Within HSE06 hybrid DFT, YCu2ScTe2Se2 (P3m1, #156) is found to have a formation energy of -1.2 eV per atom. Within r2SCANh, rocksaline MgMoN2 is found to have a formation energy of -1.1 eV per atom. Ba2PtCu2 (Immm, #71) was studied in r2SCAN meta-GGA, where its formation energy equals -0.3 eV per atom. Cu3Ir3S8 (R-3m, #166) was studied in r2SCAN meta-GGA, where its formation energy equals -0.4 eV per atom. KScSe2 (R-3m) was studied in HSE06 hybrid DFT, where its formation energy equals -1.8 eV per atom. Within r2SCAN0, ScZrNbSi3O12 (I4_1md, #109) is found to have a formation energy of -3.3 eV per atom. Within r2SCAN+rVV10, Ba3OTe2 (Pnma, #62) is found to have a formation energy of -2.3 eV per atom. beryllium telluride (P6_3mc, #186) was studied in r2SCAN+rVV10, where its formation energy equals -0.5 eV per atom.